Computed values

HSE06 run on AgNa2Cl3 (Immm, No. 71), -1% isotropic strain within the (001) plane finished: volume = 22.1 A^3/atom